When the O atom (of those within 4 Å) whose 1s level changes most at an O vacancy holding one H (charge +1) in a-InGaZnO4 is calculated with HSE06 ΔSCF on r²SCAN geometries (remark: not checked against measurements; a learned potential made the glass; without the cell's charged background, about 0.2 eV higher per unit of positive charge; some sites aren't minima in HSE06; some sites include a lasting rearrangement of the glass), the avg. ΔBE(O 1s) (48 sites, vs. mean O BE of the defect-free film) is 0.17 eV, the O 1s core-level binding energy shift relative to the O average in the defect-free film (minimum over 48 sites) is -0.51 eV, the XPS binding-energy shift of O 1s from the oxygen average in the defect-free film (highest value among 48 sites) is 1.02 eV, the ΔEB(O 1s) averaged over the 3 sites with a first coordination shell of 1 Ga and 2 Zn, measured from the mean O value in the film without defects is 0.32 eV, the ΔEB(O 1s) averaged over the 3 sites with a first coordination shell of 2 In and 1 Ga, measured from the mean O value in the film without defects is -0.07 eV and the mean O 1s binding energy of the 7 sites bound to 2 In, 1 Ga and 1 Zn minus that of all O atoms in the defect-free film is 0.12 eV.

When a Pt atom occupying a Ga lattice site in hexagonal gallium mononitride (charge 0, spin 3/2, about C3v symmetry, nucleus: Ga with 4 N at 1.95 to 1.96 Å, 5.17 Å from the atom with the most spin) is calculated with r²SCAN on HSE06 geometries (remark: the isotropic part lacks core polarization; in a test radical the isotropic part was over 25% off the all-electron value), the gallium-69 contact hyperfine constant is -2.01 MHz and the dipolar hyperfine coupling T(⁶⁹Ga) (A∥ = A_iso + 2T) is 0.15 MHz.

When atomic F adsorbed on bare amorphous HfO2 (coverage 0.84 per nm²) is calculated with HSE06-D3//r²SCAN+rVV10 (remark: not checked against measurements; one small patch, and a learned potential made the glass), the E_slab+ads − E_slab − E_ads,free is -3.15 eV and the E(adsorbate/surface) − E(surface) − ½E(F2) is -2.38 eV.

We ran binary-encounter-Bethe (BEB) theory on Hartree-Fock orbitals with an ωB97M-V threshold on gaseous Zr(CH2Ph)Cl3 (name: (benzyl)trichlorozirconium) (remark: not checked against measurements; Hartree-Fock's electronic state may differ from DFT's) and found that its electron-impact ionisation rate coefficient for Maxwellian electrons at kT = 2 eV is 6.7e-16 m³/s, its electron-impact ionisation rate coefficient for Maxwellian electrons at kT = 3 eV is 5.4e-15 m³/s, its electron-impact ionisation rate coefficient for Maxwellian electrons at kT = 5 eV is 3.5e-14 m³/s and its electron-impact ionisation rate coefficient for Maxwellian electrons at kT = 10 eV is 1.9e-13 m³/s.

We ran ωB97M-V/SMD//B3LYP-D4 on the aqueous cleavage of the Si-O bond of SiF3-OAs(OH)2 (a cluster model of arsenic-doped oxide) by water (helped by H3PO4) (3 further explicit waters, etchant at 1 mol/L, associative path) (remark: this method missed its lab check) and found that its gas-phase electronic contribution to ΔG‡ at 25 °C is -5.4 kJ mol⁻¹, its continuum solvation term of the activation Gibbs energy ΔG‡ at 25 °C is -18.0 kJ mol⁻¹, its vibrational zero-point term in the activation Gibbs energy at T = 25 °C is -0.3 kJ mol⁻¹, its thermal enthalpy part of the Gibbs energy barrier at 25 °C is -5.6 kJ mol⁻¹ and its entropic contribution (−TΔS‡) to the Gibbs free energy of activation at 25 °C is 69.3 kJ mol⁻¹.

When an O-site vacancy in sinoite (disilicon dinitride oxide) (net magnetization 0 μB (q = +2), 1 μB (q = +1)) is calculated with DD-r²SCAN (remark: one charge is never the lowest (negative U); such values missed their lab check), the emission FWHM at 0 K for electron capture in charge state +2 is 0.69 eV.

We ran ωB97M-V/SMD//B3LYP-D4 on the aqueous cleavage of the Ge-Ge bond of Ge(GeH3)(OH)2-GeH3 (a cluster model of germanium) by water (helped by F⁻) (3 extra explicit H2O, [etchant] = 1 M, direct route, no adduct) (remark: this method missed its lab check) and found that its ΔGRC relative to isolated reactants (T = 25 °C) is 12.9 kJ mol⁻¹, its Gibbs energy of activation Δ‡G at 25 °C for step 1 (germanium–oxygen bond formation, germanium–germanium bond cleavage and hydrogen transfer) referenced to the separated reactants is 113.1 kJ mol⁻¹, its Gibbs energy of the first intermediate relative to the separated reactants (with the bond broken and a new group on the center, 25 °C) is 106.8 kJ/mol, its Gibbs energy of the 2nd intermediate with respect to the infinitely separated reactants at 25 °C (bond ruptured, new group attached to the centre) is 114.5 kJ mol⁻¹, its Gibbs free energy change at 25 °C from the isolated reactants to the third transition state (transfer of hydrogen) is 114.5 kJ mol⁻¹ and its relative free energy of the product complex (PC) at 25 °C, with the sum of the isolated reactants set to zero is -0.5 kJ mol⁻¹.

We ran HSE06 on Y- and Ta-codoped o-HfO2 (Pca2₁), Y at 6.25% and Ta at 6.25% of the cation sublattice (0 GPa, Hf28Y2Ta2O64 quasirandom supercell, single configuration, single domain, 1-axis on the long axis, 3-axis on the polarization vector as defined from cubic fluorite) (remark: not checked against measurements) and found that its elastic tensor component C11 is 364 GPa, its elastic tensor component C22 is 414 GPa, its elastic tensor component C33 is 405 GPa, its elastic tensor component C23 is 132 GPa, its elastic tensor component C13 is 104 GPa and its elastic tensor component C12 is 139 GPa.

When an isolated system of one neutral manganese atom and one neutral rhenium atom (lowest-energy spin-unrestricted solution found) is calculated with scalar-relativistic Hartree-Fock (remark: unlike r2SCAN's), the net unpaired electron count at an internuclear distance of 0.4 Å is 4, the net unpaired electron count at an internuclear distance of 0.45 Å is 4 and the net unpaired electron count at an internuclear distance of 1.1 Å is 0.00.

When the reaction O-H* + Ge2H6 → O-GeH2(GeH3)* + H2 on methylated amorphous SiO2 as a model for SiOCH, with 2.8 Si–CH3 nm⁻² and 1.4 OH nm⁻² (A = 1.45 nm² per cell) is calculated with optB88-vdW//r²SCAN+rVV10 (remark: r2SCAN+rVV10 missed its lab check on barriers; one patch of a glass that a learned potential made; the slab may have a lower form), the barrier height measured from the adsorbed state is 1.95 eV and the transition-state energy referenced to the reactants at infinite separation is 1.34 eV.

When an m-ZrO2 (111) slab in vacuum (P21/c, 5 cation layers) (H2O uptake: 5 per 49 Å² per face) is calculated with r²SCAN on r²SCAN+rVV10 geometries (remark: not checked against measurements; some molecules are loosely bound and turn easily; sensitive to the arrangement of H), the vacuum-level difference ΔE_vac between the two sides (absolute value) is 0.01 eV.

When gaseous NbMe4⁺ (singlet, cation of: tetramethylniobium) is calculated with ωB97X-D3(BJ), the Nb–C distance (center to ligand) is 2.073 Å, the smallest carbon–niobium–carbon angle is 109 ° and the ∠(C–Nb–C)_max is 110 °.

We ran ωB97M(2) with measured sublimation enthalpies on the reaction Ir(C2H4)2Cp(g) + 49/4 O2(g) → Ir(s) + 9 CO2(g) + 13/2 H2O(g) (remark: the same calculation in ωB97M-V missed its lab check) and found that its ΔrH(298 K) is -53.67 eV.

When the Al_Ru + H_i defect complex in elemental ruthenium (space group P63/mmc) (supercell with 96 lattice sites) is calculated with RPBE on rescaled r²SCAN geometries (remark: not checked against measurements), the binding energy of the lowest-energy configuration found (positive = attractive) is 0.057 eV.

When CH3C(C)CH2 adsorbed on an aluminum-terminated γ-TiAl(110) slab is calculated with rev-vdW-DF2 (remark: this method missed its lab check), the energy of formation from CH4(g) and H2(g) is 3.54 eV.

When a Zn atom (bonded to 4 O; 2.83 Å from the defect) at interstitial H (charge -1; as H on metal; nearest metals Zn at 1.6 Å, In at 2.0 Å, Zn at 2.8 Å, Zn at 3.5 Å and Zn at 3.6 Å) in a-InGaZnO (In:Ga:Zn = 2:1:2) is calculated with HSE06 on r²SCAN geometries (remark: such values missed their lab check; a learned potential made the glass; usually not the lowest form at this charge), the C_Q(⁶⁷Zn) is 37.8 MHz.